First-principles data

RPBE on rescaled r2SCAN geometries predicts that cleavage along the (110) plane of CV [Fm-3m] (both surfaces V–C terminated, initial interplanar distance 1.47 Å at the cleavage plane) (remark: not checked against measurements) has a maximum traction under rigid separation (estimated at the r2SCAN peak-traction opening) of 47.7 GPa.
PBEsol on rescaled r2SCAN geometries predicts that cleavage on the (111) plane of AlAs [F-43m] (cut between atomic planes 2.46 Å apart, with Al outermost on one side and As on the other) (remark: not checked against measurements) has a maximum traction under rigid separation (estimated at the r2SCAN peak-traction opening) of 17.6 GPa.
PBEsol on rescaled r2SCAN geometries predicts that cleavage on the (0001) plane of InGaZnO4 [R3m] (cation-ordered R3m structure, cut between atomic planes 1.96 Å apart, with O outermost on one side and Ga and O on the other) (remark: not checked against measurements) has a maximum traction under rigid separation (estimated at the r2SCAN peak-traction opening) of 26.2 GPa.